Calculated properties

Ba2TiMnSe6 (P-3m1, No. 164), +0.75% equibiaxial strain in (0001) | GGA-PBEsol (remark: not the ground state) | lowest Γ-point phonon frequency excluding acoustic modes (imaginary reported as negative): -43.78 1/cm